MgAg2Zn3 (#191) by PBEsol → elastic stiffness coefficient c33 181.0 GPa, elastic stiffness coefficient c44 36.28 GPa, orientationally averaged unscreened plasma frequency 6.790 eV, Drude plasma frequency for light polarized in the basal plane 6.423 eV, bare c-axis plasma frequency ω_p,c 7.470 eV, directionally averaged resistivity–mean free path product 11.20 10⁻¹⁶ Ω m²
SrAuSi (#194) by PBEsol → elastic stiffness coefficient c33 82.57 GPa, elastic stiffness coefficient c44 30.19 GPa, orientationally averaged unscreened plasma frequency 4.887 eV, Drude plasma frequency for light polarized in the basal plane 5.869 eV, bare c-axis plasma frequency ω_p,c 1.666 eV, directionally averaged resistivity–mean free path product 14.50 10⁻¹⁶ Ω m²
Au2InAl3 (#115) by PBEsol → elastic stiffness coefficient c33 132.2 GPa, elastic stiffness coefficient c44 40.38 GPa, orientationally averaged unscreened plasma frequency 7.394 eV, Drude plasma frequency for light polarized in the basal plane 7.492 eV, bare c-axis plasma frequency ω_p,c 7.193 eV, directionally averaged resistivity–mean free path product 10.92 10⁻¹⁶ Ω m²
BNbO4 (#82) by LDA+U → elastic stiffness coefficient c33 173.1 GPa, elastic stiffness coefficient c44 46.88 GPa, Poisson's ratio from the Hill-averaged bulk and shear moduli 0.384, longitudinal sound velocity v_l (polycrystalline) 8.569 km s⁻¹, v_t (polycrystal) 3.714 km s⁻¹, θ_D from elastic constants 476.0 K
ZrRu3Si2 (P6/mmm) by PBEsol → elastic stiffness coefficient c33 394.9 GPa, elastic stiffness coefficient c44 120.8 GPa, Poisson's ratio from the Hill-averaged bulk and shear moduli 0.292, longitudinal sound velocity v_l (polycrystalline) 6.705 km s⁻¹, v_t (polycrystal) 3.631 km s⁻¹, θ_D from elastic constants 488.7 K
Hf3Sn2S5Se5 (#156) by rVV10 → elastic stiffness coefficient c33 38.99 GPa, elastic stiffness coefficient c44 8.84 GPa, Poisson's ratio from the Hill-averaged bulk and shear moduli 0.255
GeSi8C (#160) by PBEsol → elastic stiffness coefficient c33 224.6 GPa, elastic stiffness coefficient c44 55.41 GPa, Poisson's ratio from the Hill-averaged bulk and shear moduli 0.254, H_V (empirical estimate) 8.550 GPa, longitudinal sound velocity v_l (polycrystalline) 7.816 km s⁻¹, v_t (polycrystal) 4.489 km s⁻¹
ZrNbGaC (P-6m2) by PBEsol → elastic stiffness coefficient c33 257.8 GPa, elastic stiffness coefficient c44 117.2 GPa, Poisson's ratio from the Hill-averaged bulk and shear moduli 0.254, longitudinal sound velocity v_l (polycrystalline) 6.390 km s⁻¹, v_t (polycrystal) 3.670 km s⁻¹, θ_D from elastic constants 489.7 K
Sn3Si5 (#160) by PBEsol → elastic stiffness coefficient c33 139.7 GPa, elastic stiffness coefficient c44 37.11 GPa, Poisson's ratio from the Hill-averaged bulk and shear moduli 0.246, H_V (empirical estimate) 6.199 GPa, longitudinal sound velocity v_l (polycrystalline) 5.451 km s⁻¹, v_t (polycrystal) 3.164 km s⁻¹
AlLaPt (#129) by PBEsol → elastic stiffness coefficient c33 83.25 GPa, elastic stiffness coefficient c44 21.48 GPa, orientationally averaged unscreened plasma frequency 4.156 eV, Drude plasma frequency for light polarized in the basal plane 4.473 eV, bare c-axis plasma frequency ω_p,c 3.436 eV, directionally averaged resistivity–mean free path product 13.74 10⁻¹⁶ Ω m²
Hf2Zr2CN3 (#123) by PBEsol → elastic stiffness coefficient c33 595.9 GPa, elastic stiffness coefficient c44 141.7 GPa, Poisson's ratio from the Hill-averaged bulk and shear moduli 0.233, longitudinal sound velocity v_l (polycrystalline) 6.949 km s⁻¹, v_t (polycrystal) 4.100 km s⁻¹, θ_D from elastic constants 593.8 K
Cs5CuSb2 (#166) by PBEsol → elastic stiffness coefficient c33 36.25 GPa, elastic stiffness coefficient c44 3.03 GPa, Poisson's ratio from the Hill-averaged bulk and shear moduli 0.343, longitudinal sound velocity v_l (polycrystalline) 2.109 km s⁻¹, v_t (polycrystal) 1.030 km s⁻¹, θ_D from elastic constants 98.86 K